We ran r²SCAN with semicore states on an O atom (bonded to 1 In and 2 Zn at 1.90 to 2.05 Å) in amorphous InGaZnO₄ (defect-free, quenched sample 3) (remark: such values missed their lab check; a learned potential made the glass) and found that its ¹⁷O NMR quadrupolar coupling parameter C_Q is 5.05 MHz.